First-principles data

W$_{3}$Al$_{4}$Ge$_{2}$ in C2 by r²SCAN => shear elastic modulus 108 GPa, Young's modulus (Y) 272 GPa, Poisson's ratio ν 0.25, ρ$_{calc}$ 9.90 g/cm3, hydrostatic bulk modulus 182 GPa, universal anisotropic index 0.68